Calculated properties

[r2SCAN+rVV10] Gd:HfO2 in the antipolar Pbca phase, 6.25 cation% Gd, with compensating V_O on 1.56% of O sites, film constrained in plane to the (001) net of the polar phase, biaxially strained by -3%, own lowest-energy orientation, alloy modeled by one Hf30Gd2O63 SQS: CN_eff(Gd) = 6.9, mean Gd bond length = 2.306 Å, CN_eff(Hf) = 6.6, mean Hf bond length = 2.121 Å, CN_eff(O) = 3.4, mean O bond length = 2.125 Å